[DFT-LDA] a parallel bilayer of GaSe-type InS on SnSe2 in AbC AbbA stacking, sites lettered from the bottom, anions in capitals, strained to a common lattice (remark: not checked against measurements): distance from the top atomic plane of the lower layer to the bottom atomic plane of the upper layer = 2.778 Å, electrostatic potential offset between vacuum plateaus (top minus bottom) = 14.1 mV, interlayer shear mode frequency in the rigid-layer approximation = 18.0 cm^-1, layer-breathing phonon frequency with the layers treated as rigid = 27.4 cm^-1
[DFT-LDA] a bilayer of WSSe (S-W-Se from the bottom) on WSSe (Se-W-S from the bottom) in AbA BcB stacking, at +2% biaxial strain, sites lettered from the bottom, anions in capitals (remark: not checked against measurements): distance from the top atomic plane of the lower layer to the bottom atomic plane of the upper layer = 2.860 Å, electrostatic potential offset between vacuum plateaus (top minus bottom) = -103.0 mV, interlayer shear mode frequency in the rigid-layer approximation = 18.7 cm^-1, layer-breathing phonon frequency with the layers treated as rigid = 29.3 cm^-1, VB1–VB2 splitting at K = 112 meV, atom-averaged electrostatic potential of the upper layer minus that of the lower layer = -102.6 mV
[r²SCAN+rVV10] ZrSSe (S-Zr-Se from the top) on ZrS2 in the AbC AbC stacking, sites lettered from the bottom, anions in capitals, strained to a common lattice (remark: not checked against measurements): distance from the top atomic plane of the lower layer to the bottom atomic plane of the upper layer = 3.045 Å, electrostatic potential offset between vacuum plateaus (top minus bottom) = 42.3 mV, interlayer shear mode frequency in the rigid-layer approximation = 19.6 cm^-1, layer-breathing phonon frequency with the layers treated as rigid = 37.5 cm^-1, areal density of electrons transferred from the bottom to the top layer = -0.12 ×10¹² cm⁻²
[DFT-LDA] untwisted (0°) GaSe bilayer with AbbA BccB interlayer registry, at +2% biaxial strain, sites lettered from the bottom, anions in capitals (remark: not checked against measurements): distance from the top atomic plane of the lower layer to the bottom atomic plane of the upper layer = 3.037 Å, electrostatic potential offset between vacuum plateaus (top minus bottom) = -27.8 mV, interlayer shear mode frequency in the rigid-layer approximation = 15.2 cm^-1, layer-breathing phonon frequency with the layers treated as rigid = 26.2 cm^-1, atom-averaged electrostatic potential of the upper layer minus that of the lower layer = -30.8 mV
[r²SCAN+rVV10] a bilayer of BiTeI (Te-Bi-I from the bottom) in AbC BaC stacking, sites lettered from the bottom, anions in capitals: distance from the top atomic plane of the lower layer to the bottom atomic plane of the upper layer = 3.310 Å, interlayer shear mode frequency in the rigid-layer approximation = 11.2 cm^-1, layer-breathing phonon frequency with the layers treated as rigid = 20.4 cm^-1
[r²SCAN+rVV10] a parallel bilayer of MgI2 in AbC BcA stacking, sites lettered from the bottom, anions in capitals: distance from the top atomic plane of the lower layer to the bottom atomic plane of the upper layer = 3.589 Å, interlayer shear mode frequency in the rigid-layer approximation = 12.0 cm^-1, layer-breathing phonon frequency with the layers treated as rigid = 25.1 cm^-1
[rev-vdW-DF2] bilayer of GaSe-type Ga2SSe (S-Ga-Ga-Se from the bottom) in AbbA BccB stacking, sites lettered from the bottom, anions in capitals (remark: not checked against measurements; sensitive to the choice of valence shells): distance from the top atomic plane of the lower layer to the bottom atomic plane of the upper layer = 3.163 Å
[rev-vdW-DF2] bilayer of α-In2Se3-type In2Te3 (fourfold side up) on α-In2Se3-type In2Te3 (fourfold side down) midway between AbBcA BcAaB and AbBcA CaBbC stacking, sites lettered from the bottom, anions in capitals (remark: not checked against measurements; a layer's own planes slip at some shifts, so it may keep its form only by symmetry; sensitive to the choice of valence shells): distance from the top atomic plane of the lower layer to the bottom atomic plane of the upper layer = 2.921 Å
[rev-vdW-DF2] antiparallel bilayer of H-WTe2 in AbA BaB stacking, sites lettered from the bottom, anions in capitals (remark: not checked against measurements; sensitive to the choice of valence shells): distance from the top atomic plane of the lower layer to the bottom atomic plane of the upper layer = 3.405 Å
[optB86b-vdW] an antiparallel bilayer of Bi2Te3 in AbCaB CbAcB stacking, sites lettered from the bottom, anions in capitals (remark: not checked against measurements; sensitive to the choice of valence shells): distance from the top atomic plane of the lower layer to the bottom atomic plane of the upper layer = 2.902 Å
[DFT-LDA] an antiparallel bilayer of GaSe-type AlSe on SnS2 in AbC AccA stacking, sites lettered from the bottom, anions in capitals, strained to a common lattice (remark: not checked against measurements): distance from the top atomic plane of the lower layer to the bottom atomic plane of the upper layer = 2.968 Å, electrostatic potential offset between vacuum plateaus (top minus bottom) = 188.4 mV, interlayer shear mode frequency in the rigid-layer approximation = 18.9 cm^-1, layer-breathing phonon frequency with the layers treated as rigid = 32.6 cm^-1
[rev-vdW-DF2] bilayer of BiTeBr (Te-Bi-Br from the bottom) in AbC AbC stacking, sites lettered from the bottom, anions in capitals (remark: not checked against measurements; sensitive to the choice of valence shells): distance from the top atomic plane of the lower layer to the bottom atomic plane of the upper layer = 3.034 Å
[optB86b-vdW] bilayer of HfSSe (S-Hf-Se from the bottom) in AbC AcB stacking, sites lettered from the bottom, anions in capitals (remark: not checked against measurements; sensitive to the choice of valence shells): distance from the top atomic plane of the lower layer to the bottom atomic plane of the upper layer = 3.088 Å
[DFT-LDA] AbA–BcB stacking of bilayer MoSSe with its S-Mo-Se sheets in S-to-S contact, at +4% biaxial strain, sites lettered from the bottom, anions in capitals (remark: not checked against measurements; rough, as the gap is nearly or fully closed): distance from the top atomic plane of the lower layer to the bottom atomic plane of the upper layer = 2.780 Å, electrostatic potential offset between vacuum plateaus (top minus bottom) = -113.1 mV, interlayer shear mode frequency in the rigid-layer approximation = 23.5 cm^-1, layer-breathing phonon frequency with the layers treated as rigid = 37.3 cm^-1, VB1–VB2 splitting at K = 120 meV, atom-averaged electrostatic potential of the upper layer minus that of the lower layer = -111.8 mV
[r²SCAN+rVV10] SnS2-supported ZrSSe layer (Se-Zr-S upward) in AbC AcB registry, sites lettered from the bottom, anions in capitals, strained to a common lattice (remark: not checked against measurements): distance from the top atomic plane of the lower layer to the bottom atomic plane of the upper layer = 3.143 Å, electrostatic potential offset between vacuum plateaus (top minus bottom) = 110.6 mV, interlayer shear mode frequency in the rigid-layer approximation = 15.1 cm^-1, layer-breathing phonon frequency with the layers treated as rigid = 32.7 cm^-1, areal density of electrons transferred from the bottom to the top layer = -2.25 ×10¹² cm⁻²
[optB86b-vdW] a bilayer of SnSSe (Se-Sn-S from the bottom) on PtSe2 in AbC AcB stacking, sites lettered from the bottom, anions in capitals, strained to a common lattice (remark: not checked against measurements; sensitive to the choice of valence shells): distance from the top atomic plane of the lower layer to the bottom atomic plane of the upper layer = 2.945 Å